Calculated properties

K4W2O6S2·3H2O (C2/c) | r2SCAN meta-GGA | m*h,a: 13 m₀ | b-axis hole mass mh,b: 16 m₀
ilmenite-type NbNaO3 | r2SCAN meta-GGA | ab-plane hole mass: 3.4 m₀ | mh* (∥ c): 18 m₀
orthorhombic CoPS (Pbca, orthorhombic) | r2SCAN meta-GGA | b-axis hole mass mh,b: 0.40 m₀ | mh* (∥ c): 0.76 m₀ | m*h,a: 1.1 m₀
hexagonal YGdH2Br4 (P-6m2, hexagonal) | r2SCAN+rVV10 | ab-plane hole mass: 1.7 m₀ | mh* (∥ c): 1.1 m₀
triclinic C14H15FO3S (P-1, triclinic) | r2SCAN+rVV10 | b-axis hole mass mh,b: 4.9 m₀ | hole effective mass at 16° from [101]: 36 m₀
NaTlSnF6 (P312) | r2SCAN meta-GGA | ab-plane hole mass: 1.9 m₀ | mh* (∥ c): 1.5 m₀
Mg5ZnCl12 (C2/m) | r2SCAN+rVV10 | effective hole mass along the ab-plane normal: 1.7 m₀ | m*h,a: 8.1 m₀ | b-axis hole mass mh,b: 9.5 m₀
La2CdO2S2 (P42/nmc) | r2SCAN meta-GGA | ab-plane hole mass: 0.98 m₀ | mh* (∥ c): 3.6 m₀
rhombohedral Ru3Nb2Ge2 (R3m, rhombohedral) | r2SCAN meta-GGA | ab-plane hole mass: 0.45 m₀ | mh* (∥ c): 2.1 m₀
Ba2Sc2O5 (P4/mmm) | r2SCAN meta-GGA | ab-plane hole mass: 1.0 m₀
monoclinic AuHgRbSe2 (P2/c, monoclinic) | r2SCAN+rVV10 | mh at 4° to the (100) plane normal: 0.53 m₀ | b-axis hole mass mh,b: 0.55 m₀ | hole band mass in a direction inclined at 4° to [001]: 1.4 m₀
tetragonal WTiCrO6 (P42nm, tetragonal) | r2SCAN+U | ab-plane hole mass: 2.4 m₀ | mh* (∥ c): 16 m₀